First-principles data

chromium germanium carbide MAX phase by optB88-vdW => ΔE$_{f}$ -0.1 eV atom⁻¹